First-principles data

Crystal  Case  Theory  Remark  Nuclear quadrupole coupling constant C_Q of ⁷¹Ga [MHz]  Quadrupolar asymmetry parameter ηQ
amorphous In-Ga-Zn oxide (In:Ga:Zn = 1:4:1)  Ga atom (bonded to 5 O; 3.98 Å from the defect) at an O vacancy holding one H (charge +1; as H on metal; the missing O was bonded to 1 In, 1 Ga and 1 Zn; nearest metals Ga at 1.9 Å, In at 2.1 Å, Zn at 2.2 Å, Ga at 3.5 Å and Zn at 3.6 Å)  r²SCAN  such values missed their lab check; a learned potential made the glass; the sign means little, as η is near 1  -18.4  0.96